Calculated properties

HSE06 gives vacancy-ordered double perovskite HfCs2Cl6 a lowest zone-centre optic mode frequency (negative when imaginary) of 36.14 cm-1.
r²SCAN predicts that KRbSe (P42/mmc) has a lowest zone-centre optic mode frequency (negative when imaginary) of 61.16 cm-1, a lattice thermal conductivity at 300 K, averaged over x, y and z of 1.410 W/(m K), a phonon thermal conductivity perpendicular to the c-axis at 300 K of 1.449 W/(m K), a lattice contribution to the c-axis thermal conductivity at 300 K of 1.330 W/(m K) and a κl,avg (300 K, no isotope scattering) of 1.416 W/(m K).
PET-MAD-S 1.6 (machine-learned potential) gives Li2HgSiSe2Te2 (Fmm2) a lowest zone-centre optic mode frequency (negative when imaginary) of 26.82 cm-1.
PBEsol predicts that Rb2NaCaF6 (Fm-3m) has a lowest zone-centre optic mode frequency (negative when imaginary) of -52.26 cm-1.
PBEsol predicts that K2CdGeS4 (I-4) has a lowest zone-centre optic mode frequency (negative when imaginary) of 58.12 cm-1, an ε∞ (isotropic average) of 4.672, an orientationally averaged refractive index in the long-wavelength limit of 2.162 and a refractive index difference ne − no of -0.101.
PET-OMat-S (machine-learned potential) gives Cu2Ta (I4/mmm) a lowest zone-centre optic mode frequency (negative when imaginary) of 131.6 cm-1.
HSE06 gives NiYC2 (Amm2) a lowest zone-centre optic mode frequency (negative when imaginary) of 196.8 cm-1.
BEEF-vdW predicts that ZnTi3 (I4/mmm) has a lowest zone-centre optic mode frequency (negative when imaginary) of 163.1 cm-1.
PET-OMAD-S (machine-learned potential) predicts that Ir2GeSb (Pmc21) has a lowest zone-centre optic mode frequency (negative when imaginary) of 69.32 cm-1.
HSE06 predicts that CaFe2Al3 (P4/mmm) (on the lattice of CaRu2Al3) has a lowest zone-centre optic mode frequency (negative when imaginary) of 104.2 cm-1.
r²SCAN gives Sn2ZnHgSb4 (I-4) (at p = 4.5 GPa) a lowest zone-centre optic mode frequency (negative when imaginary) of 21.98 cm-1.
r²SCAN+D3(BJ) predicts that Zr3S3SeTe2 (Cm) (-1.5% biaxial strain in the (001) plane) has a lowest zone-centre optic mode frequency (negative when imaginary) of 45.72 cm-1.
Tersoff (force field) gives ZnO (shear strain of +4.5% between the [1-100] and [11-20] directions) a lowest zone-centre optic mode frequency (negative when imaginary) of 121.0 cm-1.
r²SCAN predicts that cinnabar HgTe ((11-20) in-plane biaxial strain of -1%) has a lowest zone-centre optic mode frequency (negative when imaginary) of 21.44 cm-1.
rVV10 gives L12 Rh3Ta a lowest zone-centre optic mode frequency (negative when imaginary) of 124.1 cm-1.
vdW-DF-cx predicts that ZnRb2F6 (Fm-3m) has a lowest zone-centre optic mode frequency (negative when imaginary) of 69.53 cm-1.